{"formula": "RbPd2Se3", "sg": "P-3m1, #164", "xc": "r²SCAN+rVV10", "n-type DOS effective mass [m0]": 2.8, "effective conduction band density of states (300 K) [cm^-3]": 1.2e+20, "energy offset of the second conduction band from the first [eV]": 0.45, "effective hole mass [m0]": 1.2, "hole density-of-states effective mass [m0]": 4.9, "effective valence band density of states (300 K) [cm^-3]": 2.7e+20}